Computed values

PBE0-D3(BJ) run on gas-phase reaction TaHF4 → TaF4 + H (remark: not checked against measurements) finished: bond dissociation energy at 298 K (as an enthalpy) = 277.1 kJ mol⁻¹, reaction entropy change at 298 K, 1 bar = 115 J/(mol K)
DFT-HSE06 run on α-quartz SiO₂, As-F pair (As_{Si}–F_{O}), charge +1, spin 1/2, about C1 symmetry, nucleus: O with 2 Si at 1.61 to 1.63 Å, 3.13 Å from the atom with the most spin (remark: this charge is never the stable one) finished: PAW-sphere p spin population of the atom = 0.006 electrons
CCSD(T)//ωB97X-D3(BJ) run on gas-phase dissociative electron attachment e⁻ + Ti(NH2)2(NMe2) → Ti(NH2)2 + NMe2⁻ (remark: not checked against measurements) finished: reaction threshold energy from thermochemistry at 0 K = 3.35 eV
PBEsol + Boltzmann transport with a constant relaxation time run on face-centered cubic K, r2SCAN lattice parameters and atomic positions (remark: the same calculation in r2SCAN missed its lab check on Hall coefficients for a constant mean free path) finished: ordinary RH (295 K, B → 0) = -4.80 ×10⁻¹⁰ m³/C
DD-PBE0 run on O_i in a-In-Ga-Zn-O (In:Ga:Zn = 3:1:1), site where it relaxes to a peroxide ion in the 0 charge state, with one O coordinated to In at 2.19 and 2.25 Å and the other to Zn at 2.05 Å and In at 2.23 Å (remark: a learned potential made the glass; not checked against measurements, and a related check on crystals missed; a single hole may be bound too weakly; one site in one model; includes a lasting rearrangement of the glass) finished: charge-state transition level (-/2-) under the CBM = 1.37 eV, charge-state transition level (-/2-) referenced to the VBM = 1.60 eV
LAK on r2SCAN geometries run on low-density amorphous InGaZnO₄ (5.53 g/cm³), O atom (bonded to 3 Ga; 2.79 Å from the defect) at an O vacancy holding one H (charge +1; as H on metal; the missing O was bonded to 1 In, 1 Ga and 1 Zn; nearest metals Zn at 1.9 Å, In at 2.1 Å, Ga at 2.7 Å, Zn at 3.4 Å and Zn at 3.4 Å) (remark: such values missed their lab check; a learned potential made the glass; includes a lasting rearrangement of the glass) finished: nuclear quadrupole coupling constant C_Q of ¹⁷O = -3.29 MHz
optB86b-vdW on r2SCAN geometries run on CuAl₂ in I4/mcm, Ag diffusion via vacancies, occupying the Al lattice site, associated with a missing Al atom (remark: not checked against measurements) finished: solute–vacancy binding enthalpy at 0 K (positive when the pair is bound) = 0.36 eV
B2GP-PLYP-D3(BJ)//ωB97X-D3(BJ) run on gas-phase dissociation ScCl2(SMe) → ScCl(SMe) + Cl (remark: not checked against measurements; an electronic state is unsure) finished: BDE at 0 K = 5.50 eV
DFT-r2SCAN run on an extra Rh atom in amorphous Si3N4, charge -1, mean over cells' lowest sites (remark: a learned potential made the glass; the guest binds to a flaw of the glass in some cells) finished: Rh Bader charge = -0.65 e, total spin magnetic moment = 0 μ_B
r2SCAN-D4//ωB97X-D3(BJ) run on gaseous IrH3, name: iridium trihydride (remark: not checked against measurements; includes a large, rough spin-orbit shift) finished: IE_v = 8.95 eV
DD-r2SCAN run on ZB InP, P-site O, ground-state structure at each charge state q finished: relaxation volume in charge state 0 = -19.2 Å^3, dE_f/dε for biaxial strain in the (001) plane, tension positive, q = 0 = 77 meV/%, ∂E_form/∂ε for [110] uniaxial loading with free lateral relaxation, tensile strain positive, charge 0 = 38 meV/%
DFT-PBEsol run on Al,F-codoped t-HfO₂ (P42/nmc) with 12.5% Al on the cation sublattice and 6.25% F on the anion sublattice, unstressed, disorder represented by a single Hf₂₈Al₄O₆₀F₄ quasirandom cell (remark: not checked against measurements; the tetragonal cell is distorted, and is tetragonal only on average; the cell is held, and may deform if free) finished: mean electronic dielectric constant = 4.81
binary-encounter-Bethe (BEB) theory on Hartree-Fock orbitals with an ωB97M-V threshold run on gaseous MoO2MeCl, name: chloro(methyl)dioxomolybdenum (remark: not checked against measurements; Hartree-Fock's electronic state may differ from DFT's) finished: peak electron-impact total ionization cross section (TICS) = 11.6 Å², electron energy E_max at peak ionization cross section = 86 eV
ωB97M-V//r2SCAN+rVV10 run on atomic H adsorbed on hydroxylated monoclinic HfO2(-111), with 2.3 terminal OH and 2.3 bridging OH per nm², coverage of 0.76 × 10¹⁴ cm⁻² (remark: not checked against measurements; a bond of the surface opens) finished: electronic adsorption energy ΔE_ads, exothermic negative = -0.63 eV, adsorption energy relative to ½ H₂ = 1.73 eV
HSE06 ΔSCF on r2SCAN geometries run on amorphous In-Zn oxide (In:Zn = 2:1), O atom (neighbours Zn at 1.97 Å (which has 4 O), In at 2.20 Å (5 O), In at 2.27 Å (7 O), In at 2.37 Å (6 O); 2.76 Å from the defect) at an O vacancy (charge +2; the missing O was bonded to 3 In; nearest metals In at 2.1 Å, In at 2.6 Å, In at 3.4 Å, In at 3.5 Å and In at 3.5 Å) (remark: not checked against measurements; a learned potential made the glass; without the cell's charged background, about 0.2 eV higher per unit of positive charge) finished: EB(O 1s) − ⟨EB(O 1s, defect-free film)⟩ = 0.11 eV
DFT-HSE06 run on ferroelectric orthorhombic ZrO₂, Zr-site As (remark: this method missed its lab check) finished: highest stable charge state = 1 e, lowest stable charge state = -1 e
r2SCAN-D4//ωB97X-D3(BJ) run on gas-phase proton-transfer reaction SiHCl₃ + (CH₃)₂NNH₂ → SiHCl₂NHN(CH₃)₂ + HCl finished: ΔH of reaction at 298 K = 16.8 kJ mol⁻¹
LAK on r2SCAN geometries run on amorphous In-Ga-Zn oxide (In:Ga:Zn = 1:3:2), In atom (neighbours O at 2.12, 2.16, 2.22, 2.24 and 2.35 Å; nearest metal Zn at 3.05 Å; 1.95 Å from the defect) with the most spin in its sphere at an O vacancy (charge +1; the missing O was bonded to 1 In and 2 Zn; nearest metals In at 2.0 Å, Zn at 2.0 Å, Zn at 2.5 Å, In at 3.4 Å and In at 3.4 Å) (remark: not checked against measurements; a learned potential made the glass; the isotropic part lacks core polarization; this form is never the stable one in HSE06) finished: a_iso(¹¹⁵In) = 3139 MHz, principal ¹¹⁵In hyperfine coupling constant of least magnitude = 3053 MHz, middle eigenvalue of the In-115 hyperfine matrix (ordered by magnitude) = 3055 MHz, principal hyperfine parameter Aii of ¹¹⁵In (largest in magnitude) = 3309 MHz
HSE06 ΔSCF on r2SCAN+rVV10 geometries run on Si0.5Ge0.5(100)-(2×1), with one H on each dimer atom, F atom (bonded to Ge of the surface) of reacted XeF2 (split into Xe (with no bond to the surface), F (on Si) and F (on Ge)), coverage 0.82 per nm² (remark: its lab check passed, but had no case like this; one random arrangement of the alloy; other products may be lower) finished: F 1s XPS binding energy referred to the vacuum level of the surface before adsorption and calibrated to a single measured peak = 688.77 eV
r2SCAN+rVV10 run on bare Al(111), Cl atom (bonded to Al of the surface) of the adsorbed product of the step HfCl4 → HfCl3* + Cl*, coverage 0.91 per nm² (remark: the product may have lower forms) finished: d(Cl–Al_surf) = 2.18 Å, vertical position with respect to the top non-H surface atom prior to adsorption = 2.5 Å
PBEsol ΔSCF on r2SCAN+rVV10 geometries run on bare Ru(0001), Pt atom (in C2H6Pt; bonded to 2 C, and to 3 Ru of the surface) of reacted Pt(MeCp)Me3 (split into C2H6Pt (on Ru), C6H7 (on Ru) and CH3 (on Ru)), coverage 0.99 per nm² (remark: its lab check passed, but had no case like this; its calibration, in a metal, may not carry over; other products may be lower; less sure for a transition metal in a compound) finished: Pt 4f7/2 core-electron binding energy (CEBE) from EF on a scale anchored to one measured line = 71.60 eV
ωB97M-V//ωB97X-D3(BJ) run on gas-phase dissociation AlBr3(SMe2)⁻ (in loosely held pieces) → AlBr2(SMe2) + Br⁻ (remark: not checked against measurements) finished: dissociation energy (T = 0 K) = 2.46 eV
a collision-limit estimate on r2SCAN-D4//PBE0-D3(BJ) with Lindemann falloff run on gas-phase reaction Al(N(CH3)2)F2 → AlF2 + N(CH3)2 (remark: not checked against measurements) finished: log10(k_max / s⁻¹) at 300 °C in 100 Pa N₂, with k_max an upper bound on the rate constant = -13.3
harmonic transition-state theory on RPBE//rev-vdW-DF2 run on elementary step SiI₃CH₃* + * → CH₃* + SiI₃* on Si-terminated Mo₃Si(110) finished: log10 of the forward rate coefficient in s⁻¹ at 200 °C = -5.8, log10 of the forward rate coefficient in s⁻¹ at 300 °C = -2.5, log10 of the forward rate coefficient in s⁻¹ at 400 °C = -0.2, log10 of the reverse rate constant in s⁻¹ at 300 °C, per site at unit coverages = -6.3, base-10 logarithm of the reactive sticking coefficient at 300 °C = -16.0
PBEsol on r2SCAN+rVV10 geometries run on freestanding Hf₀.₅Zr₀.₅O₂ membrane with (111) faces and 5 cation layers, derived from the polar oIII polymorph (Pca2_1), polar c axis, layer-by-layer Hf/Zr ordering, 5 adsorbed H₂O per face per 45 Å² surface unit cell (remark: not checked against measurements) finished: bulk energy difference ΔE, parent phase minus monoclinic (P21/c) phase = 55.2 meV per cation
r2SCAN+rVV10 run on wurtzite AlN with 4.17% Sr and 4.17% Sn on the cation sublattice, unstressed, disorder represented by a single Al₄₄Sr₂Sn₂N₄₈ quasirandom cell (remark: this method missed its lab check) finished: electromechanical coupling factor kt² = 7.0 %
detailed balance with unit sticking on RPBE//rev-vdW-DF2 run on IrF5 adsorbed on Si-terminated IrSi(011) (axes b < a < c) (remark: the same calculation in rev-vdW-DF2 missed its lab check on binding energies; some starts fell apart, so it may be short-lived) finished: log10(k_des/s⁻¹) at 200 °C = -27.7, log10(k_des/s⁻¹) at 300 °C = -19.7, log10(k_des/s⁻¹) at 400 °C = -14.1
B2GP-PLYP-D3(BJ)//ωB97X-D3(BJ) run on removal of one chlorine atom from an isolated GaCl₂(NH₃) molecule to leave GaCl(NH₃) (remark: not checked against measurements) finished: BDE at 0 K = 2.55 eV
ωB97X-D3(BJ) run on gaseous TaF3(NH2)⁺, singlet, cation of: amidotrifluorotantalum finished: zero-point energy = 0.869 eV, smallest harmonic wavenumber = 36 cm-1, highest harmonic frequency = 3581 cm-1
HSE06-D3(BJ)//r2SCAN+rVV10 run on (0001) face of beta-Si₃N₄ bearing 6.0 fluorine atoms and 6.0 NH groups per square nanometer, etch step (*N)2(*NH)SiF + HCl(g) → (*N)2SiClF···*NH2 (HCl adding across the Si-N back bond (to *NH)), 1.50 nm² surface cell (remark: one edge is a state of the slab's back) finished: calculated initial thin-slab band gap including surface states = 5.01 eV, slab valence band maximum (VBM) including surface states, relative to vacuum, before reaction = -6.91 eV, vacuum-referenced lowest unoccupied eigenvalue of the slab prior to the step = -1.90 eV, calculated HOMO–LUMO gap of the thin slab at the transition state, including surface states = 4.25 eV, calculated Eg of the thin slab with adsorbed products, surface states included = 5.01 eV
PBEsol ΔSCF on HSE06 geometries run on SiO₂-on-silicon system with (111) substrate orientation, Si atom (bonded to 4 Si at 2.31 to 2.54 Å; 2.5 Å from the defect's centre; 1.6 Å into the Si from the interface) at interstitial H (charge -1; 0.6 Å into the amorphous SiO2 from the interface) in a stack (remark: atoms' shifts narrowly missed their lab check; one small model of the interface; the frozen core made Si's shifts 12% too large in test molecules) finished: binding-energy shift of the Si 2p photoemission line from its mean position in the defect-free Si interior = -1.17 eV, Si 2p ΔBE (initial-state part, ref. mean BE inside the Si without the defect) = -1.19 eV, ΔBE(Si 2p), final-state term, w.r.t. mean line inside defect-free Si = 0.02 eV
a collision-limit estimate on ωB97M-V//PBE0-D3(BJ) run on gas-phase reaction Sc(acnac)3 → Sc(acnac)2 + acnac, acnac: 4-methylamino-3-penten-2-onato (remark: not checked against measurements; the functionals disagree widely) finished: upper-bound log10 k(p→∞) at 200 °C, with k in s⁻¹ = -30.4, upper-bound log10 k(p→∞) at 300 °C, with k in s⁻¹ = -21.3, upper-bound log10 k(p→∞) at 400 °C, with k in s⁻¹ = -14.9